DFT results

With r2SCAN+rVV10, we obtain for a surface Ga atom (bonded to 3 O, and to Cl of the adsorbate; 0.1 Å above the adsorbate-free surface's top heavy atom; one of 2 alike) beside the adsorbed product of the step TiCl4 → TiCl3* + Cl* on adsorbate-free β-Ga2O3(010) (coverage 0.73 per nm²) (remark: the surface is metastable, as it has a lower form; the product may have lower forms) a shortest bond length Ga-O of 1.75 Å, a longest bond length Ga-O of 1.91 Å and a bond length Ga-Cl (to the adsorbate) of 2.25 Å.